{"formula": "Li₂Cu₅Zn₅", "sg": "P3m1, #156", "xc": "DFT-r2SCAN", "ρ_calc [g/cm³]": 7.32, "energy relative to competing phases [meV/atom]": 13, "cohesive energy Ec [eV atom⁻¹]": 2.62, "total DOS at the Fermi energy [per eV per atom]": 0.26}
{"formula": "Ba3PtS2", "sg": "I4/mmm", "case": "(110) surface", "xc": "DFT-r2SCAN", "ionisation energy [eV]": 4.27}
{"formula": "PbMo6S8", "sg": "R-3", "xc": "DFT-r2SCAN", "ΔEf [eV atom⁻¹]": -0.80}
{"formula": "TiC₈", "sg": "P6/mmm, #191", "xc": "DFT-r2SCAN", "mean atomic volume [Å^3/atom]": 8.9}
{"formula": "Pt₅Ga₃(100) surface", "sg": "Cmmm, #65", "xc": "DFT-r2SCAN", "specific surface energy [J/m^2]": 1.37}
{"formula": "lithium nitrate", "sg": "R3̄c, #167", "case": "element: N, hole: whole", "xc": "HSE06, with a whole hole", "position of the first maximum in the first derivative of the HSE06 N K-edge XAS spectrum [eV]": 403.9, "N K-edge first-peak energy (HSE06) [eV]": 404.3, "HSE06 absorption cross section at the first N K-edge peak [Mb]": 6.318, "position of the nitrogen K-edge absorption maximum calculated with HSE06 [eV]": 404.3}
{"formula": "Ba₂SnSbO₆", "sg": "R3m, #160", "xc": "r²SCAN+rVV10", "ρ_calc [g/cm³]": 6.96, "energy relative to competing phases [meV/atom]": 26, "cohesive energy Ec [eV atom⁻¹]": 5.19, "total DOS at the Fermi energy [per eV per atom]": 0.03}
{"formula": "Ca₆AgIn₂", "sg": "P4₂/mnm, #136", "xc": "DFT-r2SCAN", "bulk modulus B [GPa]": 30}